## yttrium fluoroselenide (space group P6₃/mmc, hexagonal), (10-10) face, 10.5 Å thick layer
r2SCAN meta-GGA results
computed band gap: 2.43 eV

## BaMnGa₃ (space group P4/mmm, tetragonal), Al-for-Ga substitution, 1-in-18 replacement
MACE-MPA-0 (machine-learned potential) results
substitution energy: 0.27 eV

## perovskite LaNiO₃ (space group R-3c, rhombohedral), Rh-for-Ni substitution, 25% Rh doping
WC results
density of states within about 0.4 eV of the Fermi level: 0.516 states/eV per atom
spin polarisation near the Fermi level: -15.86 %
net spin moment of the cell: 4.018 μB
largest spin moment on one atom: 1.079 μB

## Ru₂O₅ (space group C2/c, monoclinic), N-for-O substitution (site 3 of 3), 1-in-20 replacement
r2SCAN meta-GGA results
density of states within about 0.4 eV of the Fermi level: 0.589 states/eV per atom

## Nb₄W₃Mo₄ (space group C2/m, monoclinic), (1 1 0) face, 13.3 Å thick layer
HSE06 hybrid DFT results
remark: doubtful: it includes the strain energy of another functional's geometry
surface energy: 3.27 J/m2

## Ag₈In₂Ga (space group C2/m, monoclinic)
MS0 results
remark: doubtful: it includes the strain energy of another functional's geometry
formation energy: -0.06 eV/atom

## MgScIrPt (space group P4mm, tetragonal), Cd-for-Mg substitution, 1-in-8 replacement
TM results
density of states within about 0.4 eV of the Fermi level: 0.267 states/eV per atom

## Hf₂MoRu (space group P4/mmm, tetragonal), (1 1 0) face, 9.1 Å thick layer
HSEsol results
density of states within about 0.2 eV of the Fermi level: 0.873 states/eV per atom

## Sc4Al3N7 (space group Cm), neutral Al vacancy (site 1 of 3), 42-atom cell
DFT (PBEsol) results
largest spin moment on one atom: 0.126 μB

## In6Se3S5 (space group R3m), N substituting for S (site 1 of 3), 1 in 10
r2SCAN meta-GGA results
lattice constant a: 7.767 Å
lattice constant c: 19.79 Å
mean distance from the doped site to its 4 nearest neighbours: 2.255 Å
change in volume per atom: -3.449 %

## Ti₃Nb₂Al₂ (space group R-3m, rhombohedral)
DFT (PBEsol) results
density of states within about 0.4 eV of the Fermi level: 1.084 states/eV per atom

## Sc₅ZrN₆ (space group C2/m, monoclinic), (0 1 0) face, 14.3 Å thick layer
DFT-LDA results
remark: doubtful: it includes the strain energy of another functional's geometry
surface energy: 3.06 J/m2

## IrCo14Ni (space group P4/mmm), Ga substituting for Co (site 5 of 5), 1 in 28
r2SCAN meta-GGA results
lattice constant a: 5.024 Å
lattice constant c: 7.101 Å
mean distance from the doped site to its 12 nearest neighbours: 2.552 Å
change in volume per atom: 0.749 %

## Hf₄Se (space group I-42d, tetragonal), (1 0 0) face, 8.2 Å thick layer
HSE06 hybrid DFT results
computed band gap: 0.00 eV

## Na3AlF6 (space group P21/c), neutral Na vacancy (8-fold site), 40-atom cell, from the pure elements
DFT (PBEsol) results
formation energy: 6.45 eV

## Ta₂W₂S₃Se₅ (space group P3m1, trigonal), neutral S antisite on the W site (site 2 of 2), 36-atom supercell
MVS results
density of states within about 0.4 eV of the Fermi level: 0.369 states/eV per atom

## CdZn₃S₂Te₂ (space group Pm, monoclinic), neutral S vacancy (next to 2 Cd and 2 Zn), 32-atom supercell, referenced to the pure elements
PET-OMat-S (machine-learned potential) results
formation energy: 2.59 eV

## WMoSSe₃, atomically thin sheet
MS0 results
remark: doubtful
electron affinity: 4.09 eV

## ZrTa₅NiGe₂ (space group Amm2, orthorhombic)
PET-OMat-S (machine-learned potential) results
bulk modulus: 181 GPa

## In₄PSb₃ (space group R3m, rhombohedral), (11-20) face, 9.0 Å thick layer
r2SCAN meta-GGA results
ionization energy: 4.93 eV

## LaRh₆Se₈ (space group R-3, rhombohedral), N-for-Se substitution (3-fold site), 1-in-16 replacement
optB88-vdW results
density of states within about 0.4 eV of the Fermi level: 0.491 states/eV per atom

## BaTi₄S₈ (space group R-3m, rhombohedral), neutral interstitial O atom, 26-atom supercell, referenced to the pure elements
HSE06 hybrid DFT results
remark: doubtful: it includes the strain energy of another functional's geometry
formation energy: -0.66 eV

## Nb₄Ru (space group P-1, triclinic), neutral interstitial H atom, ruthenium-rich, 35 atoms/cell
PET-OMAD-S (machine-learned potential) results
formation energy: -0.23 eV

## Ca2Al7Ga (space group C222)
DFT (PBEsol) results
volume: 20.6 Å³/atom